Substitutional selenium on the chlorine site (Se_Cl) in LiBaInCl6 in P312 (with 5.56% selenium) was studied in HSE06, where its calculated HOMO-LUMO gap equals 2.003 eV, its cell spin magnetic moment equals 1 μB and its maximum atom-resolved spin moment equals 0.658 μB.

TaNbN (010) in P21/m (6.2 Å thin film) was studied in PBEsol, where its DOS within ~0.2 eV of E_F equals 0.775 states/eV per atom.